Calculated properties

BaRh2Sn(10-10) (P63/mmc) (11.8 Å thick layer) was studied in vdW-DF3-opt2 (remark: doubtful: it includes the strain energy of another functional's geometry), where its surface energy equals 1.38 J/m².

Within AM05, a neutral vacant Ga site in ScInGa2N4 (C2/m) (32-atom supercell, referenced to the pure elements) (remark: doubtful: it includes the strain energy of another functional's geometry) is found to have a defect formation energy of 5.25 eV.

The (001) surface of NiZnAs (P4/nmm) (5.5 Å film) was studied in OFR2, where its calculated band gap equals 0.00 eV.

Within HSE, a neutral Se-on-S antisite (site 1 of 4) in MgZn5S4Se2 (P3m1) (36-atom supercell, referenced to the pure elements) (remark: doubtful: it includes the strain energy of another functional's geometry) is found to have a defect formation energy of 0.18 eV.

A neutral S-on-Se antisite (site 2 of 9) in Ta4MoSSe9 (R3m) (45-atom supercell, referenced to the pure elements) was studied in r²SCAN+D3(BJ)-ATM+SOC (remark: doubtful: it includes the strain energy of another functional's geometry), where its defect formation energy equals -0.55 eV.

A neutral vacant Al site in TaCu2Al (P4/mmm) (32-atom supercell, referenced to the pure elements) was studied in PET-OMat-S (machine-learned potential), where its defect formation energy equals 1.74 eV.

Ag5Al(10-10) (P-62m) (12.8 Å thick layer) was studied in EAM (force field), where its surface energy equals 1.09 J/m².

The (11-20) surface of Al4AsSb3 (P3m1) (10.6 Å film) was studied in HSE, where its mean distance to the nearest neighbour equals 2.566 Å, its distance between the film's outermost nuclei equals 9.190 Å and its shortest distance between two atoms equals 2.393 Å.

Within optB88-vdW, Pd2Au2Cu(110) (C2/m) (14.1 Å thick layer) (remark: doubtful: it includes the strain energy of another functional's geometry) is found to have a surface energy of 1.62 J/m².

PtHg(110) (P4/mmm) (4.2 Å thick layer) was studied in r²SCAN, where its calculated band gap equals 0.00 eV.

MnS2O6F2 (P-3) was studied in PBEsol+DMFT, where its largest lasting moment of a d shell in the paramagnet equals 4.859 μB and its largest instantaneous moment of a d shell equals 4.873 μB.

Within GGA-PBEsol, the (100) surface of W2Al5 (P4/mbm) (4.6 Å film) is found to have a work function of 4.43 eV.